Calculations on monoclinic NbTa2W5 [Pm] with MACE-MPA-0 (machine-learned potential) yield a volume of 16.8 Å³ per atom.
With r2SCAN, we obtain for orthorhombic V2Pd [Fmmm] a volume of 13.8 Å³ per atom.